gas-phase reaction Si5H12 + HF → Si(SiH3)3F + SiH4 by ωB97M-V//PBE0-D3(BJ) (remark: not checked against measurements; the barrier from the reactants' complex may be much higher) => one-step barrier height in enthalpy at 298 K with respect to the free reactants 159.8 kJ/mol, single-step activation free energy from separated reactants at 298 K and 1 bar 198 kJ/mol, single-step activation free energy from separated reactants at 500 K and 1 bar 222 kJ/mol, single-step activation free energy from separated reactants at 700 K and 1 bar 245 kJ/mol
otherwise hydrogen-covered silicon (001)-(2×1) surface, reaction C2H2(g) → C2H2* (addition to dangling bonds; one C atom bonds to each site) at the two atoms of one dimer (bare Si and bare Si), 2.36 nm² cell by r²SCAN+rVV10 (remark: not checked against measurements) => reactant adsorption energy (negative if bound) -0.51 eV, E<sub>rxn</sub> (product vs. separated reactants) -3.14 eV